{"compound": "clean Ru(0001) surface", "system": "band of the Mo-F stretch of F bonded to Mo and Ru (mixed with the skeletal bend at Ru bonded to F, Mo and 9 Ru; one mode per cell) at the reacting site after the step MoF6 → MoF5* + F*, cell area 1.0 nm²", "method": "DFT-PBEsol", "remark": "such values missed their lab check in r2SCAN+rVV10; the product may have lower forms", "harmonic wavenumber [cm-1]": 501}
{"compound": "amorphous SiO2 surface with an OH density of 4.1 nm⁻²", "system": "reaction O-H* + MoO2Br2 → O-MoO2Br* + HBr at a full inhibitor layer of bis(dimethylamino)dimethylsilane (bound by SiMe2(NMe2)2 + H* → SiC4H12N* + C2H7N; 2.1 per nm²), less one molecule per cell,, 1.45 nm² supercell", "method": "r²SCAN+rVV10", "remark": "not checked against measurements; a higher saddle may lie on the way; an unconfirmed saddle; one patch of a glass that a learned potential made; the reference layer relaxed to a lower form; the slab has a lower form", "transition-state energy (relative to the separated reactants) [eV]": -0.08, "activation barrier (from the adsorbed state) [eV]": 0.70, "shift of the transition-state energy by the inhibitor (inhibited less uninhibited surface, each at its best site) [eV]": -0.03}
{"compound": "SiO2 layer on Si(110)", "system": "Si dangling bond (backed by three Si, a centre of the Pb family) near the interface, 0.7 Å into the Si from interface 2, total charge 0, reaction: Si• + H2O → Si-OH + H", "method": "HISS + transition-state theory with a kT/h prefactor", "remark": "one path at one site in one model; the bonds that change differ from those named; the released atom ends up bonded, not free; the products have a lower arrangement; not checked against measurements", "log10 of the zero-point-corrected reverse rate per second (at 125 °C)": 5.9, "log10 of the zero-point-corrected reverse rate per second (at 400 °C)": 9.0}
{"compound": "non-crystalline InGaZnO4", "system": "Ga atom (bonded to 4 O; 3.97 Å from the defect) at interstitial H (charge -1; as H on metal; nearest metals Zn at 1.6 Å, In at 2.1 Å, Zn at 2.8 Å, In at 3.0 Å and Ga at 3.3 Å)", "method": "DFT-r2SCAN", "remark": "such values missed their lab check; a learned potential made the glass; usually not the lowest form at this charge", "quadrupole coupling C_Q of ⁷¹Ga [MHz]": 6.2, "field-gradient asymmetry η": 0.55}
{"compound": "loss of iodine from SiI3OCH(CH2N(CH3)2)(CH3)* to form SiI2OCH(CH2N(CH3)2)(CH3)* and I* on the Si-terminated (111) facet of NiSi2", "method": "RPBE//rev-vdW-DF2", "remark": "the reactant is unbound in this method, so this means little", "activation barrier from the adsorbed reactant [eV]": 0.28}
{"compound": "restructured pre-fluorinated m-HfO2(-111) carrying F, after O-to-F exchange of 1.5 O nm⁻² at 2 F per O removed", "system": "1.31 nm² surface cell", "method": "r²SCAN+rVV10", "remark": "a rebuilt layer, which a real surface needn't reach; from a provisional projection", "mean ICOHP of the intact back bonds to F, O before the modification (surface Hf bonded to 1 F of the added atoms) [eV]": -4.06, "mean ICOHP of the intact back bonds to F, O after the modification (surface Hf bonded to 1 F of the added atoms) [eV]": -4.18}
{"compound": "F/TiN(111) (1 ML, adsorbed at the next-layer N sites)", "system": "reaction F* + H2 → H* + HF, 0.93 nm² supercell", "method": "r²SCAN+rVV10", "remark": "not checked against measurements; the gaseous product is hardly bound there", "reaction energy (from the separated reactants to the adsorbed products) [eV]": 1.71}
{"compound": "the gas-phase dissociative ionization e⁻ + GeH2FCl → GeHFCl⁺ + H + 2 e⁻", "method": "B2GP-PLYP-D3(BJ)//ωB97X-D3(BJ)", "remark": "not checked against measurements", "thermochemical threshold energy at 0 K [eV]": 11.90}
{"compound": "nitrogen-doped ZrO2, monoclinic P21/c polymorph, 3.12% anion-site substitution, 1.56% of O sites vacant as compensation", "system": "in its most stable orientation for a coherent match to the (001) plane of the polar polymorph under +2% biaxial strain, Zr32O61N2 supercell", "method": "r²SCAN+rVV10", "effective coordination number of Zr": 6.6, "mean bond length of Zr [Å]": 2.141, "effective coordination number of N": 3.8, "mean bond length of N [Å]": 2.143, "effective coordination number of O": 3.4, "mean bond length of O [Å]": 2.142}
{"compound": "dissociative electron capture by gaseous CoHCl2 to give CoCl2⁻ and atomic hydrogen", "method": "PBE0-D3(BJ)//ωB97X-D3(BJ)", "remark": "not checked against measurements", "thermochemical threshold energy at 0 K [eV]": -1.28}
{"compound": "non-crystalline Mo60Si15N25", "system": "formed by rapid cooling of the melt", "method": "LDA on PBEsol geometries", "remark": "a learned potential made the glass", "density of states at the Fermi level [states/(eV atom)]": 0.58}
{"compound": "Si", "system": "As_Si–Zn_Si complex, charge 0, spin 1/2, about Cs symmetry, nucleus: Si with 3 Si at 2.33 to 2.36 Å and 1 Zn at 2.41 Å, with the most spin, mean of 2 alike", "method": "PBEsol on HSE06 geometries", "net spin on the atom (in its Voronoi cell) [electrons]": 0.110}